Calculated properties

PET-OMat-S+D3(BJ) (machine-learned potential) predicts that In2Al2BAs5 (space group Cm) (-1% biaxial strain in the (001) plane) has a volume of 22.4 Å³/atom.